Calculated properties

Crystal & Space group & Case & Method & Remark & Initial-state Y 3d binding-energy shift from the perfect crystal (one atom 4.4 Å from the defect's centre) [eV] \\
\hline
cubic Y2O3 & Ia-3 & Cu on Y's site, charge -2, on the Y site with 6 O at 2.25 to 2.33 Å & r2SCAN & such values missed their lab check, which had only other elements & -0.66 \\